crystal  symmetry  case  theory  result
ordered Sc0.5Ga0.5N  Cm, No. 8  +2% uniaxial strain along [010], other dimensions held  hybrid DFT (HSE06)  computed band gap E_g 2.9 eV
SrLaZnIn  F-43m, No. 216  -  DFT-PBEsol  lowest ω_opt(Γ) (< 0 if imaginary) 74.58 cm-1; electron-phonon coupling constant λ 0.583; average distance an electron travels between collisions at 300 K 5.635 nm
TaNb2Ti2N5  P3m1, No. 156  on the lattice of TaNb2V2N5  hybrid DFT (HSE06)  computed band gap E_g 0.0 eV
Ag7P  Fm-3m, No. 225  -  GFN1-xTB (tight binding)  Hill shear modulus 23.40 GPa; E_VRH 66.01 GPa; elastic constant C11 142.3 GPa; elastic constant C12 113.9 GPa; elastic constant C44 32.62 GPa; ν_VRH 0.411